First-principles data

When LiYPtSn (F4̄3m) (element: Sn) is calculated with r2SCAN+rVV10, the site-to-site spread in ¹¹⁹Sn isomer shift (δ_max − δ_min) is 0.00 mm/s and the quadrupolar splitting (QS) of tin-119 is 0.00 mm/s.